Pd2Si in P-62m, He(i), lowest-energy site, He coordinated by 9 Pd and 2 Si, host Si pushed off lattice sites by r²SCAN → He Bader charge -0.09 e, helium atomic volume V from Bader partitioning 5.4 Å^3